Simulation summary

AsS (#60) by r²SCAN+rVV10 => effective mass of electrons in the layer plane 1.3 m₀, m_e* (DOS) 0.58 m₀, conduction-band effective DOS at 300 K 1.1e+19 cm^-3, energy separation between the two lowest conduction bands 0.00 eV, effective mass of holes 0.92 m₀, in-plane hole effective mass 1.3 m₀
PbCPH6Cl3 (#6) by r²SCAN+rVV10 => effective mass of electrons 0.36 m₀
HfTiSbP (P63mc) by r2SCAN => electric field gradient V_zz at Hf -3.50 ×10²¹ V/m², η_Q(Hf) 0.00, magnitude of e²qQ/h at the Hf site 285 MHz, highest Hf NQR frequency 61.1 MHz, electric field gradient V_zz at Ti -1.15 ×10²¹ V/m², η_Q(Ti) 0.00
CuS2O7 (#2) by HSE06 => max abs(m) in Cu atomic spheres 0.82 Bohr magnetons
C14H12CoF2O6 (#14) by r²SCAN+rVV10 => elastic stiffness C46 3.3 GPa
VPd3 (Pm-3m) by r2SCAN => mean Bader effective charge Q_B of V 1.26 e, mean Bader effective charge Q_B of Pd -0.42 e
cesium bismuth neptunium selenide Cs3Bi3NpSe8 (#166) by r²SCAN+rVV10 => conduction-band effective mass parallel to the ab plane 7.9 m₀, m_e*[001] 15 m₀
intermetallic MgPd5 (#65) by r2SCAN => interband contribution to ε_2 at 3 eV 9.8, interband contribution to ε_2 at 5 eV 5.0